[GGA-PBEsol] Zn15CdS10Te6 (P3m1), far pair: computed gap between the highest occupied and lowest unoccupied levels = 0.177 eV